1. C15 Au₂Bi, cell and coordinates from the r²SCAN meta-GGA: r2SCAN meta-GGA mean Fermi velocity 9.09 ×10⁵ m/s
2. gas-phase reaction ZnCl(NHiPr) → ZnHCl + HN=CMe2: ωB97M-V//PBE0-D3(BJ) (remark: not checked against measurements) reaction enthalpy at 298 K 78.4 kJ/mol, Gibbs energy of reaction at 298 K and 1 bar 33 kJ/mol, Gibbs energy of reaction at 500 K and 1 bar 1 kJ/mol, Gibbs energy of reaction at 700 K and 1 bar -32 kJ/mol
3. [Ru(H₂O)₆]³⁺ + NO₃⁻ ⇌ [Ru(NO₃)(H₂O)₅]²⁺ + H₂O in water, ligand, in any protonation state: nitrate: r²SCAN-D4/SMD//B3LYP-D4 with no outer waters (remark: the same calculation in ωB97M-V/SMD missed its lab check; the method's mean absolute error on like measurements is 8.8 log units) log10 of the binding constant at 25 °C 8.7
4. uncovered Cu₂O (111) crystal face, etch step HBr(g) → Br (on 1 Cu) + H (on 1 O) (HBr splitting its H-Br bond, starting over Cu and O), in-plane cell area of 1.24 nm²: HSE06-D3(BJ)//r²SCAN+rVV10 (remark: the surface is metastable, as it has a lower form) computed gap of the thin slab with its surface states (before the step) 2.05 eV, highest occupied level of the slab (before the step, relative to vacuum) -5.84 eV, lowest unoccupied level of the slab (before the step, relative to vacuum) -3.79 eV, computed gap of the thin slab with its surface states (with the products adsorbed) 1.94 eV
5. amorphous HfO₂ film surface with an areal OH density of 6.7/nm², reaction [C4H10N]* + Hf(NMe2)4 → NMe2* + [C4H10N]Hf(NMe2)3 (Hf(NMe2)4 = tetrakis(dimethylamido)hafnium) at a full inhibitor layer of butylamine (bound by BuNH2 + OH* → C4H10N* + H2O; 4.2 per nm²), less one molecule per cell,, supercell area of 1.19 nm²: HSE06-D3(BJ)//r²SCAN+rVV10 (remark: not checked against measurements; in the adsorbed product the ligand only bridges to the surface; one patch of a glass that a learned potential made) reaction energy (from the separated reactants to the adsorbed products) -0.46 eV
6. ordered Hf₀.₅Zr₀.₅O₂ [P2₁, monoclinic], F in an interstitial position (Fᵢ), chemically ordered alloy: G0W0 from r²SCAN + r²SCAN relaxation energies (remark: a lower state may be missing; the guest may have taken a host atom's site; a charge may not be stable; the carriers may be the host's own; the host's gap may be too narrow; the carriers probably lie mostly on the host's atoms; not converged with the cell's size; not checked against measurements) transition level above valence band (+3/+2) 0.33 eV
7. gaseous WCl5(SH)⁺, doublet, cation of: pentachloro(sulfanyl)tungsten: ωB97X-D3(BJ) highest Hirshfeld spin population on one Cl atom 0.18, Hirshfeld spin population on the sulfanyl ligand 0.82
8. mono-H-terminated Si(111), one H per top-layer Si, etch step (*Si)3SiH + HF(g) + NH3(g) → (*Si)3SiF + H2(g) + NH3(g) (HF replacing H, with NH3 as the proton's relay), cell area 1.15 nm²: ωB97M-V//r²SCAN+rVV10 (remark: not checked against measurements) co-adsorption energy of both molecules before reaction (negative if bound) -0.79 eV, reaction energy (from the separated reactants to the separated products) -0.94 eV, reaction energy (from the separated reactants to the adsorbed products, before desorption) -1.16 eV, desorption energy of both gaseous products 0.22 eV
9. isolated Cu adatom on Cu(111) with 0.25 ML of Pt substituted into the surface layer: r²SCAN+rVV10 (remark: not checked against measurements; the added element's arrangement is assumed) hopping diffusion barrier in the easiest direction 0.108 eV
10. aqueous-phase hydrolysis of the Ge-Si linkage by water in the GeH(OH)₂-SiH₃ cluster representing SiGe, microsolvated by 3 additional waters, in pure water, direct adduct-free channel: PBE0-D3(BJ)/SMD//B3LYP-D4 (remark: this method missed its lab check) Gibbs energy of the reactant complex relative to the separated reactants (25 °C) 7.5 kJ/mol, Gibbs energy of the first transition state relative to the separated reactants (Ge-O forms, Ge-Si breaks and H transfer, 25 °C) 156.1 kJ/mol, Gibbs energy of the intermediate relative to the separated reactants (with the bond broken and a new group on the center, 25 °C) 146.6 kJ/mol, Gibbs energy of the product complex relative to the separated reactants (25 °C) -2.7 kJ/mol
11. a shorted capacitor of polar (Pca21) Hf0.5Zr0.5O2 (001) between Co-ended CoSi2(001) electrodes, 8 cation planes thick, ordered alloy, fluorite-type CoSi2 strained to fit the film, abrupt single-domain model, polarization counted from cubic fluorite: LDA on r²SCAN+rVV10 geometries (remark: the same calculation in r2SCAN+rVV10 missed its lab check; the electrode is strained by up to 5.1%; includes any change in the interface's bonding) change in the electron barrier on polarization switching (pointing away from the electrode minus toward it) -1.04 eV
12. low-density amorphous InGaZnO₄ (4.75 g/cm³), O atom (bonded to 1 In, 1 Ga and 1 Zn; 2.74 Å from the defect) at interstitial H (charge +1; as a hydroxyl; nearest metals In at 2.5 Å, In at 2.6 Å, In at 2.7 Å, Zn at 2.9 Å and Ga at 3.2 Å): HSE06 on r²SCAN geometries (remark: such values missed their lab check; a learned potential made the glass) quadrupole coupling C_Q of ¹⁷O 5.69 MHz
13. amorphous InZnO_x (In/Zn = 2/1), In atom (bonded to 5 O; 3.51 Å from the defect) at an O vacancy holding two H (charge +2; as one H on metal and a hydroxyl; the missing O was bonded to 4 In; nearest metals In at 2.1 Å, In at 2.2 Å, In at 2.7 Å, In at 3.1 Å and In at 3.5 Å): r2SCAN meta-GGA (remark: not checked against measurements; a learned potential made the glass; without the cell's charged background, about 0.2 eV higher per unit of positive charge; with the core hole its sign may differ) initial-state In 1s binding-energy shift (relative to its element's mean in the defect-free film) 0.35 eV, initial-state In 1s binding-energy shift (relative to the same atom without the defect) 0.23 eV
14. α-cristobalite SiO2(101) with 4.9 single silanols per nm², adsorbed product of the step O-SiMe3* + H2O2 → O-SiMe2(OMe)* + H2O (earlier: SiMe3(NMe2) binds at O-H and loses NMe2 as HNMe2), coverage 0.61 per nm²: r²SCAN on r²SCAN+rVV10 geometries (remark: the product may have lower forms) shift of the vacuum level by the adsorbate (relative to the adsorbate-free surface) -0.44 eV
15. 4H-SiC, vanadium dopant on a Si site, 4H, Si(k) site, charge state -1, 2 unpaired electrons, free-carrier scattering neglected, defect concentration 1 × 10²⁰ cm⁻³, directionally averaged: HSE06 (partly with r²SCAN force constants) + T-matrix and Boltzmann transport (remark: the same calculation in r2SCAN missed its lab check on dopants that give free carriers; the defect's scattering is probably a little low; leaves out scattering by the defect's spin or reorientation; from a small supercell, whose images affect the defect strongly) lattice thermal conductivity at 200 K 410 W/(m K), lattice thermal conductivity at 400 K 167 W/(m K), lattice thermal conductivity at 600 K 111 W/(m K)
16. wurtzite AlN doped with Sc (16.7% of all cation sites), with the dopants restricted to alternating c-planes, unstrained Al₄₀Sc₈N₄₈ supercell: HSE06 hybrid DFT (remark: this method missed its lab check) computed band gap (counting any defect levels) 5.03 eV
17. pair of neutral C and Pd atoms in vacuum, lowest-energy electronic solution found: scalar-relativistic r²SCAN energy of the next electron configuration found above the lowest (0.6 Å apart) 0.29 eV, energy of the next electron configuration found above the lowest (0.7 Å apart) 0.59 eV, energy of the next electron configuration found above the lowest (0.8 Å apart) 0.68 eV, energy of the next electron configuration found above the lowest (0.9 Å apart) 0.71 eV, energy of the next electron configuration found above the lowest (1 Å apart) 0.68 eV, energy of the next electron configuration found above the lowest (1.1 Å apart) 0.60 eV
18. one absorbed water molecule (undissociated or split into a hydroxyl pair) in an amorphous oxide with cation ratio In:Ga:Zn = 2:3:1, Fermi level at the conduction band minimum, against water vapour: HSE06 hybrid DFT (remark: a learned potential made the glass; not checked against measurements, and a related check on crystals missed; without dispersion) standard deviation over sites beside voids of the formation energy (charge 0, as two hydroxyls) 0.43 eV, standard deviation over sites beside voids of the formation energy (charge 0, as a whole molecule) 0.19 eV
19. clean (110) facet of W, reaction RuCp2 → C10H9Ru* + H* (by C-H scission; RuCp2 = bis(cyclopentadienyl)ruthenium), lateral cell area 1.13 nm², under 10 Pa of gas: transition-state theory on rev-vdW-DF2//r²SCAN+rVV10 (remark: this method missed its lab check on sticking probabilities; crowded by its periodic images; the adsorbed molecule has a nearly broken bond; with estimated vibrations) Arrhenius activation energy of the reaction from the adsorbed state (250 °C) 0.07 eV, log10 of the rate constant of the reaction from the adsorbed state in s⁻¹ (250 °C) 12.4
20. adsorbate-free monoclinic WO₃(001) surface, ordered monolayer of the amine C4H11N (R-NH2 → RNH2*, R = butyl), packing density 3.69 molecules/nm², 2 per supercell: r²SCAN+rVV10 on rev-vdW-DF2 geometries (remark: not checked against measurements) reaction energy per molecule (from the uncoated surface and the gas, negative if favourable) -1.90 eV
21. rutile TiO2 with 1 Al for Ti and 1 interstitial Li in 16 formula units, lowest arrangement found, stress-free, space group Cm: DFT-LDA (remark: not checked against measurements; the rutile cell can't hold a distortion that may lower it) computed band gap 1.92 eV
22. gaseous SiCl3(NHMe), name: trichloro(methylamino)silane: ωB97X-D3(BJ) zero-point energy 1.657 eV
23. CF⁻ + Cl dissociation channel of electron attachment to an isolated CFCl molecule: r²SCAN-D4//ωB97X-D3(BJ) (remark: not checked against measurements) thermochemical threshold energy at 0 K 2.80 eV
24. second transition state in the aqueous cleavage of the Si-Si bond of Si(SiH3)(PH2)(OH)-SiH3 (a cluster model of silicon with phosphorus) by HF2⁻, 3 further explicit waters, etchant at 1 mol/L, associative path; at this point: Si-Si breaks and 3 H transfers: ωB97M-V/SMD//B3LYP-D4 Si-Si Wiberg bond order (bond to the leaving group) 0.10, intrinsic atomic orbital charge on the central Si 1.21 e, intrinsic atomic orbital charge on the leaving Si -0.28 e